Task: estimate the vdW-DF3-opt1 result for La3Cu2Sn4 (space group C2/m) (+2% biaxial strain in the (100) plane).
Answer: density of states within about 0.2 eV of the Fermi level 0.446 states/eV per atom

Q: What does PBEsol give for MnPd3PtNi3 (space group P-4m2) (remark: doubtful)?
A: The density of states within about 0.2 eV of the Fermi level is 1.268 states/eV per atom, the spin polarisation near the Fermi level is -30.44 % and the largest spin moment on one atom is 3.327 μB.

Q: What does HSE06 give for Sc4IrAg2Zn (space group R-3m) (at 12 GPa)?
A: The density of states within about 0.2 eV of the Fermi level is 0.509 states/eV per atom.

Task: estimate the r2SCAN result for PuNi5 (space group P6/mmm).
Answer: density of states within about 0.2 eV of the Fermi level 1.060 states/eV per atom, spin polarisation near the Fermi level -0.81 % and largest spin moment on one atom 4.713 μB

Q: What does r2SCAN give for TiMoCo (space group Imm2)?
A: The density of states within about 0.2 eV of the Fermi level is 1.041 states/eV per atom, the mean Fermi velocity is 2.461 10⁵ m/s, the shear modulus (Hill average) is 65.02 GPa, the Young's modulus (Hill average) is 176.8 GPa, the Poisson's ratio (Hill average) is 0.360 and the longitudinal speed of sound in a polycrystal is 6.058 km/s.

Q: What does r2SCAN give for V4FeZn (space group P4/mmm) (remark: doubtful)?
A: The density of states within about 0.2 eV of the Fermi level is 0.736 states/eV per atom, the spin polarisation near the Fermi level is -24.34 % and the largest spin moment on one atom is 2.063 μB.

Q: What does WC give for Ti3Fe4Ga (space group P4/mmm)?
A: The density of states within about 0.2 eV of the Fermi level is 0.624 states/eV per atom.

Task: estimate the PBEsol result for Fe4Ti3Si (space group Im-3m) (at 15 GPa).
Answer: density of states within about 0.2 eV of the Fermi level 0.179 states/eV per atom

Task: estimate the r2SCAN result for ZrAgGa (space group P63/mmc).
Answer: density of states within about 0.2 eV of the Fermi level 0.749 states/eV per atom

Q: What does TM give for NbWRu2Ni2 (space group Imm2)?
A: The density of states within about 0.2 eV of the Fermi level is 1.266 states/eV per atom.

Task: estimate the PBEsol+U result for BaCu2Ga2 (space group P4/nmm).
Answer: density of states within about 0.2 eV of the Fermi level 0.636 states/eV per atom

Q: What does WC give for Mo5Ag3 (space group C2/m)?
A: The density of states within about 0.2 eV of the Fermi level is 0.868 states/eV per atom.

Q: What does rSCAN give for FeIr3 (space group Pm-3m) (remark: not the ground state; doubtful)?
A: The density of states within about 0.2 eV of the Fermi level is 1.105 states/eV per atom and the mean Fermi velocity is 5.242 10⁵ m/s.

Task: estimate the r2SCAN result for FeCo4Sn (space group C2/m).
Answer: density of states within about 0.2 eV of the Fermi level 0.856 states/eV per atom, spin polarisation near the Fermi level -62.66 % and largest spin moment on one atom 2.757 μB

Task: estimate the r2SCAN result for TiHfCN (space group R3m).
Answer: density of states within about 0.2 eV of the Fermi level 0.292 states/eV per atom and mean Fermi velocity 6.743 10⁵ m/s

Q: What does HSE06 give for RuNiAl2 (space group P4/mmm)?
A: The density of states within about 0.2 eV of the Fermi level is 0.219 states/eV per atom, the mean Fermi velocity is 7.696 10⁵ m/s, the shear modulus (Hill average) is 115.2 GPa, the Young's modulus (Hill average) is 288.1 GPa, the elastic constant C11 is 331.2 GPa and the elastic constant C12 is 137.4 GPa.

Task: estimate the HSE06 result for Y2Co4Si3P (space group P4mm) (spins alternating (001) planes).
Answer: density of states within about 0.2 eV of the Fermi level 0.239 states/eV per atom, spin polarisation near the Fermi level 21.46 %, largest spin moment on one atom 0.865 μB and energy relative to the ferromagnetic start 0.00 meV per Co atom

Task: estimate the HSE06 result for L21 TiCu2Al.
Answer: density of states within about 0.2 eV of the Fermi level 0.310 states/eV per atom and mean Fermi velocity 6.976 10⁵ m/s

Q: What does PBEsol give for ScRhPtSn (space group I-4m2)?
A: The density of states within about 0.2 eV of the Fermi level is 0.381 states/eV per atom and the mean Fermi velocity is 3.001 10⁵ m/s.

Q: What does BLYP give for Nb8Ag (space group I4/mmm)?
A: The density of states within about 0.2 eV of the Fermi level is 1.002 states/eV per atom.

Q: What does r2SCAN give for Fe5CoPd4 (space group Cmmm)?
A: The density of states within about 0.2 eV of the Fermi level is 0.644 states/eV per atom, the spin polarisation near the Fermi level is -63.67 % and the largest spin moment on one atom is 3.168 μB.

Q: What does HISS give for MgZrZn (space group P4/nmm)?
A: The density of states within about 0.2 eV of the Fermi level is 0.450 states/eV per atom.

Q: What does PBEsol give for VWCN (space group P3m1) (-0.8% uniaxial strain along [1-100])?
A: The density of states within about 0.2 eV of the Fermi level is 0.550 states/eV per atom, the energy relative to the unstrained cell is 0.807 meV/atom and the uniaxial stress, positive in tension is -3.488 GPa.

Q: What does vdW-DF3-opt2 give for Cd6Ni2Pt (space group P-3m1)?
A: The density of states within about 0.2 eV of the Fermi level is 0.462 states/eV per atom.